DFT results

With DD-PBE0, we obtain for the V_O+H complex in a-InNbO with In:Nb = 5:1 (site-averaged) (remark: a learned potential made the glass; not checked against measurements; leaves out levels buried in the valence band, so may be too shallow; some of its traps are shallow in r2SCAN, and may ionise in a larger cell) a filled KS defect level referenced to the conduction-band minimum, charge -1 of -1.48 eV.